Computed values

CoAl [Pm-3m], free-standing 1.06 nm diameter [111] nanowire, 38 atoms per repeat, as Al19Co19
functional: r2SCAN on rescaled PBEsol geometries
N(EF): 0.381 states/(eV atom)

the reaction CH3CH2OH* → CH3CH2O* + H* on Ru(0001) precovered with 1.9 (EtCp) per nm², 1.59 nm² cell
functional: optB88-vdW//rev-vdW-DF2
remark: the same calculation in rev-vdW-DF2 missed its lab check on clean surfaces' barriers; it binds differently on the clean surface; the clean surface's cell may differ in width
difference in gas-referenced transition-state energy between the covered and clean surfaces (covered − clean): -0.02 eV